DFT-LDA predicts that Al3 Cu1 Ru2 [Cmmm] has a DOS within ~0.2 eV of EF of 0.315 states/eV per atom.

HSE06 hybrid DFT predicts that Mg1 Sb2 Si1 [I-42d] has a volume of 30.0 Å³ per atom.

BEEF-vdW gives Ag1 Cu1 Mg1 Se4 Si1 [I-4] a directionally averaged hole effective mass (harmonic mean) of 0.338 m_0, a highest Gamma-point phonon wavenumber of the calculated cell of 384.8 1/cm and an E_mix (ref. MgCu2SiSe4 and MgAg2SiSe4, both I-42m) of 5.066 meV per atom.

rVV10 predicts that OBr2 [I41/amd] has a minimum optical phonon frequency ω_min at the Γ point (imaginary modes negative) of 44.74 1/cm.

DFT (PBEsol) predicts that TaTiW [Imma] (remark: without LO-TO splitting) has a maximum zone-center phonon frequency (no LO-TO splitting) of 402 1/cm.

DFT-LDA gives ordered Cd0.5Hg0.5Se0.5Te0.5 [P-6m2] (remark: doubtful: it includes the strain energy of another functional's geometry) a formation enthalpy of -0.18 eV per atom.

MACE-MPA-0+D3(BJ) (machine-learned potential) predicts that MgZnO2 [R3m] (+2.4% biaxial strain in the (10-10) plane) has a volume of 12.3 Å³ per atom.

HSE06 hybrid DFT gives C1 Mo2 Si2 Sr1 [P4/mmm] a bulk modulus K of 155 GPa.

DFT (PBEsol) gives Br1 Cl1 H2 O2 Sn1 Sr1 [Cm] an elastic-constant Debye temperature TD of 229.2 K.

DFT (PBEsol) predicts that As4 Ba2 Mg2 Sr1 [C2/m] has a volume of 27.6 Å³ per atom.

DFT (PBEsol) predicts that Ag1 Pt1 Ta6 [Pm-3] (remark: doubtful) has an EPC constant λ of 2.179 and a 300 K electron mean free path of 0.877 nm.

vdW-DF3-opt2 predicts that ordered Zn0.75Hg0.25Se [Amm2] has a formation enthalpy of -0.46 eV per atom.